Calculations on the band of the in-plane vibration of H bonded to three Mo (mixed with the up-and-down vibration of H bonded to three Mo; the higher in wavenumber of 2 such; one mode per cell) at the reacting site after the step NMe2* → MeN=CH2* + H* (earlier: NMe2 is adsorbed alone) on bare Mo(110) (1.1 nm² cell) with r2SCAN+rVV10 (remark: the product may have lower forms) yield a share of the named motion in the band of 59 %. With r2SCAN+rVV10, we obtain for the band of the Zn-O stretch of O bonded to Hf and three Zn (mixed with the motion of the slab's own bonds; one mode per cell) at the reacting site after the step HfCl4 → HfCl3* + Cl* on clean (101̄0) facet of wurtzite ZnO (1.3 nm² per periodic cell) (remark: the product may have lower forms; less sure, as it couples to atoms that were held) a share of the named motion in the band of 38 %.